Calculated properties

| formula | system | functional | frequency of the lowest Γ-point optical mode (negative values denote imaginary frequencies) [cm⁻¹] | mean high-frequency relative permittivity | orientationally averaged refractive index in the long-wavelength limit |
|---|---|---|---|---|---|
| matlockite-type YOCl | [001]–[100] shear strain: +2.25% | PBE | 82.88 | 4.257 | 2.063 |